First-principles data

Q: What does DFT (PBEsol) give for the band of the O-H stretch of hydrogen-bonded OH bonded to two Al (one mode per cell) at the reacting site after the step O-H* + SiCl4 → O-SiCl3* + HCl on hydroxylated α-Al2O3(0001) slab bearing 15.3 bridging OH per square nanometer of surface (1.4 nm² surface cell) (remark: such values missed their lab check in r2SCAN+rVV10; the product may have lower forms)?
A: The harm. freq. is 3603 cm^-1.

Q: What does RPBE at r2SCAN's lattice give for a pair made of B on the Si site and B on the Si site in α-quartz silica (space group P3221) (charge -1, C1 symmetry, local vibrational mode: the 2nd highest of 3, shared by the defect's B and B, in a phonon gap) (remark: its lab check passed, but had no case like this; may lie within the host's longitudinal optical band)?
A: The harm. freq. is 871 cm^-1.

Task: estimate the PBEsol at r2SCAN's lattice result for a pair made of Al on the Zr site and H at an interstitial site in m-zirconia (charge -2, C1 symmetry, local vibrational mode: the 3rd highest of 3).
Answer: ω_harm (72-site cell, 1 k-point) 935 cm^-1

Task: estimate the ωB97X-D3(BJ) result for gaseous GaBrI (name: bromoiodogallium).
Answer: mode 1 harmonic frequency (3 modes sorted low to high) 70 cm^-1, mode 2 harmonic frequency (3 modes sorted low to high) 231 cm^-1 and mode 3 harmonic frequency (3 modes sorted low to high) 314 cm^-1